Simulation summary

binary-encounter-Bethe (BEB) theory on G0W0 levels//ωB97X-D3(BJ) run on gaseous CH3I, name: iodomethane (remark: not checked against measurements) finished: electron-impact total ionization cross section (TICS) at 70 eV = 8.75 Å², electron-impact total ionization cross section (TICS) at 100 eV = 8.11 Å², electron-impact total ionization cross section (TICS) at 200 eV = 6.00 Å², electron-impact total ionization cross section (TICS) at 500 eV = 3.34 Å², electron-impact total ionization cross section (TICS) at 1000 eV = 1.98 Å²
binary-encounter-Bethe (BEB) theory on G0W0 levels//ωB97X-D3(BJ) run on gaseous HfCl3(StBu), name: (tert-butanethiolato)trichlorohafnium (remark: not checked against measurements) finished: electron-impact total ionization cross section (TICS) at 70 eV = 29.5 Å², electron-impact total ionization cross section (TICS) at 100 eV = 28.3 Å², electron-impact total ionization cross section (TICS) at 200 eV = 21.9 Å², electron-impact total ionization cross section (TICS) at 500 eV = 12.5 Å², electron-impact total ionization cross section (TICS) at 1000 eV = 7.53 Å²
binary-encounter-Bethe (BEB) theory on G0W0 levels//ωB97X-D3(BJ) run on gaseous Bi(OtBu)3, name: tris(tert-butoxo)bismuth (remark: not checked against measurements) finished: electron-impact total ionization cross section (TICS) at 70 eV = 45.7 Å², electron-impact total ionization cross section (TICS) at 100 eV = 44.6 Å², electron-impact total ionization cross section (TICS) at 200 eV = 35.4 Å², electron-impact total ionization cross section (TICS) at 500 eV = 20.8 Å², electron-impact total ionization cross section (TICS) at 1000 eV = 12.6 Å²
binary-encounter-Bethe (BEB) theory on G0W0 levels//ωB97X-D3(BJ) run on gaseous SiH2I, name: iodosilyl radical (remark: not checked against measurements) finished: electron-impact total ionization cross section (TICS) at 70 eV = 9.89 Å², electron-impact total ionization cross section (TICS) at 100 eV = 8.96 Å², electron-impact total ionization cross section (TICS) at 200 eV = 6.42 Å², electron-impact total ionization cross section (TICS) at 500 eV = 3.48 Å², electron-impact total ionization cross section (TICS) at 1000 eV = 2.04 Å²
binary-encounter-Bethe (BEB) theory on G0W0 levels//ωB97X-D3(BJ) run on gaseous GaI2, name: gallium diiodide (remark: not checked against measurements) finished: electron-impact total ionization cross section (TICS) at 70 eV = 14.2 Å², electron-impact total ionization cross section (TICS) at 100 eV = 13.0 Å², electron-impact total ionization cross section (TICS) at 200 eV = 9.65 Å², electron-impact total ionization cross section (TICS) at 500 eV = 5.53 Å², electron-impact total ionization cross section (TICS) at 1000 eV = 3.37 Å²
binary-encounter-Bethe (BEB) theory on G0W0 levels//ωB97X-D3(BJ) run on gaseous SeHCl, name: chlorohydridoselenium (remark: not checked against measurements) finished: electron-impact total ionization cross section (TICS) at 70 eV = 8.23 Å², electron-impact total ionization cross section (TICS) at 100 eV = 7.70 Å², electron-impact total ionization cross section (TICS) at 200 eV = 5.75 Å², electron-impact total ionization cross section (TICS) at 500 eV = 3.21 Å², electron-impact total ionization cross section (TICS) at 1000 eV = 1.90 Å²
binary-encounter-Bethe (BEB) theory on G0W0 levels//ωB97X-D3(BJ) run on gaseous Fe(CO)2(NO)2, name: dicarbonyldinitrosyliron (remark: not checked against measurements; spin-contaminated) finished: electron-impact total ionization cross section (TICS) at 70 eV = 15.5 Å², electron-impact total ionization cross section (TICS) at 100 eV = 16.1 Å², electron-impact total ionization cross section (TICS) at 200 eV = 14.2 Å², electron-impact total ionization cross section (TICS) at 500 eV = 9.19 Å², electron-impact total ionization cross section (TICS) at 1000 eV = 5.81 Å²
binary-encounter-Bethe (BEB) theory on G0W0 levels//ωB97X-D3(BJ) run on gaseous GeMe3I, name: iodotrimethylgermane (remark: not checked against measurements) finished: electron-impact total ionization cross section (TICS) at 70 eV = 18.9 Å², electron-impact total ionization cross section (TICS) at 100 eV = 17.7 Å², electron-impact total ionization cross section (TICS) at 200 eV = 13.3 Å², electron-impact total ionization cross section (TICS) at 500 eV = 7.45 Å², electron-impact total ionization cross section (TICS) at 1000 eV = 4.44 Å²